DFT results

PBEsol run on (101)-oriented alpha-cristobalite SiO2 with 4.9 Q3 Si-OH surface sites per nm², band of the bend of CH bonded to two O (mixed with the O-C stretch of CH bonded to two O; the higher in wavenumber of 2 such; one mode per cell) at the reacting site after the step O-HfCl3* + HCOOH → O-HfCl2(O2CH)* + HCl (earlier: HfCl4 binds at O-H and loses Cl as HCl), cell area 1.6 nm² (remark: not checked against measurements; another conformer than in r2SCAN+rVV10; the product may have lower forms) finished: absolute IR intensity A per cell (E-field perpendicular to the surface) = 36 km/mol